Calculated properties

HSE predicts that Rh2O3(II)-type Ga2O3 (+1% uniaxial deformation along [001]) has a computed VBM–CBM gap of 4.27 eV. Measurements on unstrained Ga2O3 (C2/m) find a band gap of 4.8 eV (approximate). r2SCAN+D3(BJ)-ATM predicts that CdMgSi2S6 (R3, No. 146) (remark: doubtful: it includes the strain energy of another functional's geometry) has an alloy formation enthalpy from the R-3 parent compounds MgSiS3 and CdSiS3 of 4.065 meV atom⁻¹. N12 gives Hg2Cd3Te5 (R3m, No. 160) a cell volume per atom of 35.0 Å3/atom. r²SCAN gives BeHf (Cmcm) a theoretical density of 10.00 g/cm^3, a nearest-neighbor distance averaged over all atoms of 2.450 Å, a lattice parameter along the a axis of 3.340 Å, a b-axis lattice constant of 9.976 Å, a lattice constant c of 3.737 Å and a ⟨d⟩ from the Hf site to its 13 NNs of 2.951 Å.